monoclinic Pd8SbP2 (C2/m) was studied in r2SCAN, where its V/N equals 15.3 Å³ per atom.
Within HSE06, monoclinic NiF3 (C2) is found to have a calculated bandgap of 2.11 eV.